Simulation summary

When Al1 La1 Na2 S4 (I-42m, tetragonal) is calculated with r²SCAN, the formation energy per atom is -1.66 eV/atom.
When Bi6 Te5 Zr1 (P-3m1, trigonal) is calculated with r²SCAN+rVV10, the formation energy per atom is -0.34 eV/atom.